Simulation summary

formula & symmetry & case & functional & result \\
\hline
Mg₂GeO₄ & Imma & (1 2 0) slab & r2SCAN & valence band maximum below the vacuum level 5.2 eV \\
LaMg₄Ir & Pmma & - & r2SCAN & shear modulus 26 GPa; Young's modulus (Y) 66 GPa \\